## rhombohedral RhCo (R-3m)
PBEsol results
lattice constant a: 2.613 Å
lattice constant c: 12.52 Å
density: 10.89 g/cm³
mean distance to the nearest neighbour: 2.575 Å
shortest distance between two atoms: 2.575 Å

## monoclinic PdAsP (Cc)
LDA results
bulk modulus: 112 GPa

## trigonal AuYS2(11-20) surface (P3m1), 8.8 Å film
r2SCAN results
remark: doubtful: the cells may differ in a second way, such as a distortion that only some of them made, so their differences needn't come from the stated change
surface energy: 0.2 J/m²

## orthorhombic W3MoS8 (Pmm2), substitutional Fe on the W site (site 2 of 3), 1 in 6
PET-OMat-S+D3(BJ) (machine-learned potential) results
substitution energy: 2.3 eV

## tetragonal CaNi2Si2(100) surface (I4/mmm), 4.0 Å film
LDA results
density of states within about 0.2 eV of the Fermi level: 0.765 states/eV per atom

## trigonal TiTaNb2N4 (P3m1), neutral N monovacancy (next to 3 Nb and 3 Ta), 32-atom cell
PBEsol results
density of states within about 0.4 eV of the Fermi level: 0.374 states/eV per atom

## Zr3Ta3Al2C4 (P-3m1), neutral Al vacancy, 36-atom cell
PBEsol results
density of states within about 0.4 eV of the Fermi level: 0.431 states/eV per atom

## wurtzite CdS, substitutional Mg on the Cd site, 1 in 18
r2SCAN results
lattice constant a: 4.156 Å
lattice constant c: 6.751 Å
mean distance from the doped site to its 4 nearest neighbours: 2.461 Å
change in volume per atom: -0.611 %